r2SCAN meta-GGA run on Bi2Se4Sn (space group R-3m, no. 166) finished: shear modulus μ = 17 GPa, modulus of elasticity = 41 GPa
r2SCAN meta-GGA run on AuRh2Zr (space group P4/mmm, no. 123) finished: shear modulus μ = 99 GPa, modulus of elasticity = 256 GPa
r2SCAN meta-GGA run on Ta3Cu2N (space group P4132) finished: shear modulus μ = 118 GPa, modulus of elasticity = 303 GPa
r2SCAN+rVV10 run on N3TaZn2 (space group Pmc21, no. 26) finished: shear modulus μ = 50 GPa, modulus of elasticity = 133 GPa
r2SCAN meta-GGA run on Li3N2Y (space group Ia-3, no. 206) finished: shear modulus μ = 47 GPa, modulus of elasticity = 120 GPa
r2SCAN meta-GGA run on Ra3Al5 (space group P63/mmc) finished: shear modulus μ = 20 GPa, modulus of elasticity = 51 GPa
r2SCAN meta-GGA run on Al4Ca2NiSn2 (space group I4/mmm, no. 139) finished: shear modulus μ = 41 GPa, modulus of elasticity = 101 GPa
r2SCAN+rVV10 run on Ca5Ge3 (space group I4/mcm, no. 140) finished: shear modulus μ = 31 GPa, modulus of elasticity = 75 GPa